TiAl3-type Pd3In by HSE12s → calculated bandgap 0.00 eV
HfSnSe4 in P-1, P-1 order with 50% unlike pairs by rVV10 (remark: doubtful: the gap is so narrow that the bands may be crossed or inverted) → calculated bandgap 0.14 eV
C11H7N in P21, at 1.5 GPa by HSE06+D3 → calculated bandgap 3.33 eV
tin sulfide (SnS2) in R-3m by HSE06 hybrid DFT → calculated bandgap 2.18 eV; vs lab value: SnS2 (P-3m1): band gap = 2.1 eV (n-type)